Calculated properties

Task: estimate the DD-r²SCAN result for a ruthenium interstitial defect in diamond cubic Si (in its lowest form at each charge).
Answer: one third of the trace of the isotropic elastic dipole tensor, Tr(P)/3, in the -1 charge state with the Fermi energy at the valence-band edge (positive if the defect expands the lattice) -0.2 eV

Q: What does DFT (r2SCAN) give for a tantalum interstitial defect in diamond-cubic Ge (Fd-3m) (in the lowest form on its migration path) (remark: this method missed its lab check)?
A: The one third of the trace of the isotropic elastic dipole tensor, Tr(P)/3, in the +2 charge state with the Fermi energy at the valence-band edge (positive if the defect expands the lattice) is 8.4 eV.

Q: What does DFT-PBEsol give for a substitutional zirconium atom in fcc Ag (remark: this method missed its lab check)?
A: The one third of the trace of the isotropic elastic dipole tensor, Tr(P)/3 (positive if the defect expands the lattice) is 3.7 eV.

Q: What does DFT-PBEsol give for a silver interstitial defect in zinc-blende SiGe (F-43m) (an ordered alloy, in the lowest form on its migration path) (remark: not checked against measurements)?
A: The one third of the trace of the isotropic elastic dipole tensor, Tr(P)/3, in the +1 charge state with the Fermi energy at the valence-band edge (positive if the defect expands the lattice) is 8.1 eV.

Q: What does DFT-PBEsol give for nickel-site cadmium in beta-NiAl (remark: not checked against measurements)?
A: The one third of the trace of the isotropic elastic dipole tensor, Tr(P)/3 (positive if the defect expands the lattice) is 12.1 eV.

Q: What does DFT (r2SCAN) give for a vacancy of Ca in CaF2 (Fm-3m) (in its lowest form at each charge) (remark: not checked against measurements)?
A: The one third of the trace of the isotropic elastic dipole tensor, Tr(P)/3, in the -2 charge state with the Fermi energy at the valence-band edge (positive if the defect expands the lattice) is 9.3 eV.

Task: estimate the RPBE result for a boron interstitial defect in face-centered cubic Rh (in the lowest form on its migration path) (remark: the same calculation in PBEsol missed its lab check).
Answer: one third of the trace of the isotropic elastic dipole tensor, Tr(P)/3 (positive if the defect expands the lattice) 13.4 eV

Task: estimate the DFT-PBEsol result for a titanium-site vacancy in rock-salt TiC (Fm-3m) (remark: not checked against measurements).
Answer: one third of the trace of the isotropic elastic dipole tensor, Tr(P)/3 (positive if the defect expands the lattice) -1.6 eV